First-principles data

Formula	Space group	Method	Result
RbHgUCl6	P-31c	hybrid DFT (HSE06)	calculated band-gap energy 1.5 eV
BaLu2O4	Fd-3m	r²SCAN shifted to the HSE06 gap	zero-frequency electronic refractive index 1.90; high-frequency dielectric constant 3.62; real part of the complex refractive index at 589 nm 1.93; Abbe's number 40; direct-transition absorption onset at α = 1 × 10⁴ cm⁻¹ 4.95 eV; calculated absorption onset energy minus bandgap 0.51 eV
Cs2Ac2HfSe6	C2/m	r²SCAN+rVV10	EFG Vzz (Hf) -2.28 ×10²¹ V/m²; quadrupole asymmetry parameter for hafnium 0.97; magnitude of e²qQ/h at the Hf site 186 MHz; highest pure quadrupole resonance frequency of hafnium 35.8 MHz
tungsten pentachloride (WCl5)	C2/m	r²SCAN+U+rVV10	W 5d electron count per atom (filled states) 4.2; Cl 3p electron count per atom (filled states) 5.3; occupied Cl 3p band centre relative to the VBM -2.78 eV